Simulation summary

## WVN2 (P3m1), nickel at the vanadium position (site 3 of 3), sublattice concentration 1/12
r²SCAN+rVV10 results
remark: doubtful: it includes the strain energy of another functional's geometry
substitution energy: 3.46 eV

## Ag3PSe4 (Pmn2_1), gold at the phosphorus position, sublattice concentration 1/4
r²SCAN+rVV10 results
substitution energy: 2.03 eV

## cubic indium(III) oxide, strontium at the indium position (site 2 of 2), sublattice concentration 1/16
SevenNet-0 (machine-learned potential) results
substitution energy: -1.47 eV

## V15Rh (Pm-3m), W substituting for V (site 4 of 4), 1 in 30
PET-MAD-S 1.6 (machine-learned potential) results
substitution energy: -0.03 eV

## Ba2In5Ga3 (C222), Al substituting for In (site 2 of 4), 1 in 15
vdW-DF2 results
remark: doubtful: it includes the strain energy of another functional's geometry
substitution energy: 0.07 eV

## rock-salt tin monoselenide, iron at the tin position, sublattice concentration 1/16
DFT (PBEsol) results
substitution energy: 1.82 eV

## MgSr3N (R-3m), fluorine at the nitrogen position, sublattice concentration 1/7
HSE06 hybrid DFT results
remark: doubtful: it includes the strain energy of another functional's geometry
substitution energy: -5.54 eV

## SnGeSi10 (P3m1), arsenic at the silicon position (site 9 of 10), sublattice concentration 1/40
DFT-LDA results
remark: doubtful: it includes the strain energy of another functional's geometry
substitution energy: 0.44 eV